Calculated properties

| formula | symmetry | functional | result |
|---|---|---|---|
| TaHfSi | I4/mmm, tetragonal | r2SCAN+rVV10 | density 12.20 g/cm³; energy above competing phases 44 meV/atom; cohesive energy 7.33 eV/atom; states at Fermi level 0.38 per eV per atom |
| AgSbSe3 | C2/m, monoclinic | r2SCAN+rVV10 | density 5.80 g/cm³; energy above competing phases 59 meV/atom; cohesive energy 2.95 eV/atom; states at Fermi level 0.57 per eV per atom |
| NaLi2PS4 | I-42m | r2SCAN | density 2.04 g/cm³; energy above competing phases -17 meV/atom; cohesive energy 3.52 eV/atom |
| Sc3SiTe2 | C2/m, monoclinic | r2SCAN+rVV10 | density 4.89 g/cm³; energy above competing phases 2 meV/atom; cohesive energy 4.96 eV/atom; states at Fermi level 0.42 per eV per atom |
| Y4CSe3 | I4/mmm, tetragonal | r2SCAN | density 5.60 g/cm³; energy above competing phases 101 meV/atom; cohesive energy 5.61 eV/atom; states at Fermi level 0.34 per eV per atom |
| K2PdC2 | P-3m1 | r2SCAN | density 2.91 g/cm³; energy above competing phases -25 meV/atom; cohesive energy 4.27 eV/atom |
| SnAuHgCuTe4 | I-4, tetragonal | r2SCAN+rVV10 | density 7.27 g/cm³; energy above competing phases 38 meV/atom; cohesive energy 2.89 eV/atom; states at Fermi level 0.05 per eV per atom |
| Cu5Pd2 | C2/c, monoclinic | r2SCAN | density 10.04 g/cm³; energy above competing phases 25 meV/atom; cohesive energy 4.03 eV/atom; states at Fermi level 0.31 per eV per atom |